{"formula": "Cu", "sg": "Fm-3m, cubic", "case": "ordered alloy with bismuth at a site fraction x = 1/16 on the copper sublattice, Cu15Bi, no net charge, symmetry Im-3m, stretched along [110], other stresses zero", "xc": "r2SCAN", "interatomic distance for the most elongated Cu–Cu neighbor pair under 0% tensile strain [Å]": 2.491, "interatomic distance for the most elongated Cu–Cu neighbor pair under 1% tensile strain [Å]": 2.523, "interatomic distance for the most elongated Cu–Cu neighbor pair under 2.5% tensile strain [Å]": 2.570, "interatomic distance for the most elongated Cu–Cu neighbor pair under 5% tensile strain [Å]": 2.659, "interatomic distance for the most elongated Cu–Cu neighbor pair under 6.2% tensile strain [Å]": 2.705, "interatomic distance for the most elongated Cu–Cu neighbor pair under 6.9% tensile strain [Å]": 2.729}